DFT results

Within transition-state theory on r²SCAN+rVV10 (no better than guessing on published processes), the initial uptake of bis(tert-butylimido)bis(dimethylamido)molybdenum after the inhibitor bis(dimethylamino)dimethylsilane (100 Pa; a full layer wherever it stays) on bare W(110) surface versus an amorphous Si$_{3}$N$_{4}$ surface with 4.3 NH$_{2}$ per nm² and 4.3 NH per nm² (precursor partial pressure 10 Pa) (remark: this method missed its lab check on sticking probabilities; first steps on ideal surfaces, not a film's selectivity; one patch of a glass that a learned potential made; the slab has a lower form; this approach missed its lab check on selectivity; uptake on W(110) is rough) is found to have a log10(R_W(110)/R_Si$_{3}$N$_{4}$) for uptake at 150 °C of -34.2, a log10(R_W(110)/R_Si$_{3}$N$_{4}$) for uptake at 250 °C of -28.0 and a log10(R_W(110)/R_Si$_{3}$N$_{4}$) for uptake at 350 °C of -23.7.